{"formula": "Y2Sc3AlN6", "sg": "C2/m, no. 12", "case": "(010) face, slab thickness = 4.9 Å", "xc": "DFT (r2SCAN)", "γ_surf [J/m2]": 2.78}
{"formula": "Ta2NbGe4Si2", "sg": "C222, no. 21", "case": "(001) face, slab thickness = 6.7 Å", "xc": "PET-OMat-S (machine-learned potential)", "γ_surf [J/m2]": 1.44}
{"formula": "TiNiAl4", "sg": "Amm2, no. 38", "case": "(010) face, slab thickness = 3.9 Å", "xc": "PET-OMat-S (machine-learned potential)", "γ_surf [J/m2]": 1.41}
{"formula": "rutile TiO2", "sg": "P42/mnm", "case": "(001) surface, 5.9 Å film", "experiment": "TiO2 (rutile, P42/mnm): mean surface energy 2.2 J/m² (anhydrous surface)", "xc": "PBE+U", "remark": "doubtful: it includes the strain energy of another functional's geometry", "γ_surf [J/m2]": 1.35}
{"formula": "Fe2As (diiron arsenide)", "sg": "P4/nmm, no. 129", "case": "(001) face, slab thickness = 17.3 Å", "xc": "DFT (r2SCAN)", "remark": "doubtful: it includes the strain energy of another functional's geometry", "γ_surf [J/m2]": 0.52}
{"formula": "Al4PAs2Sb", "sg": "R3m, no. 160", "case": "(11-20) face, slab thickness = 6.1 Å", "xc": "revTPSS", "remark": "doubtful: it includes the strain energy of another functional's geometry", "γ_surf [J/m2]": 0.72}
{"formula": "BaAgAs", "sg": "P63/mmc", "case": "(11-20) surface, 11.4 Å film", "xc": "SCAN", "remark": "doubtful: it includes the strain energy of another functional's geometry", "γ_surf [J/m2]": 0.80}
{"formula": "L10 iron palladium", "case": "(110) face, slab thickness = 3.8 Å", "xc": "AM05", "remark": "doubtful: it includes the strain energy of another functional's geometry", "γ_surf [J/m2]": 2.17}
{"formula": "β-NaFeO2-type zinc germanium nitride", "case": "(100) face, slab thickness = 13.6 Å", "xc": "PBEsol+D3", "remark": "doubtful: it includes the strain energy of another functional's geometry", "γ_surf [J/m2]": 2.24}
{"formula": "delta-Pd2Al3", "sg": "P-3m1, no. 164", "case": "(0001) face, slab thickness = 10.4 Å", "xc": "EAM (force field)", "γ_surf [J/m2]": 0.88}
{"formula": "C49 hafnium digermanide", "case": "(001) face, slab thickness = 5.6 Å", "xc": "DFT (r2SCAN)", "γ_surf [J/m2]": 1.41}
{"formula": "shcherbinaite (vanadium(V) oxide)", "case": "(010) face, slab thickness = 11.6 Å", "xc": "PET-MAD-S 1.6 (machine-learned potential)", "γ_surf [J/m2]": 0.72}